Calculated properties

[PBEsol] NiGeO₃ (#161) (remark: not the ground state; doubtful: the gap is so narrow that the bands may be inverted): CBM effective mass = 0.29 m₀
[r²SCAN+SOC] Na₃La₃S₃Te₂Se (#8) (remark: doubtful): CBM effective mass = 0.65 m₀
[r2SCAN] scandium nickel antimonide Sc₂NiSb (#38): heat of formation = -0.73 eV atom⁻¹
[optB88-vdW] Cd3ZnSeTe3 (R3m), -2.25% biaxial strain in the (10-10) plane: volume per atom = 32.6 Å^3/atom
[PBEsol] Ga₄P₂AsSb (#25) (remark: doubtful): direction-averaged hole mass m_h (harmonic mean) = 0.108 m₀
[r²SCAN+SOC] Ir2Pt (Immm): volume per atom = 14.6 Å^3/atom
[HSE06] Be2HgZnS4 (P3m1): calculated band-gap energy = 2.09 eV
[HSE06] AuNi2 (I4/mmm) (remark: doubtful: the cell isn't fully relaxed): heat of formation = -0.03 eV atom⁻¹